Simulation summary

a-InGaZnO$_4$ (cooling rate 270 K/ps), In atom (bonded to 6 O; 2.65 Å from the defect) at interstitial H (charge +1; as a hydroxyl; nearest metals Zn at 2.6 Å, In at 2.6 Å, In at 2.7 Å, Ga at 3.4 Å and Ga at 3.4 Å); HSE06 on r2SCAN geometries (remark: such values missed their lab check, which had only other elements; a learned potential made the glass; the sign means little, as η is near 1); C_Q(¹¹⁵In): -154 MHz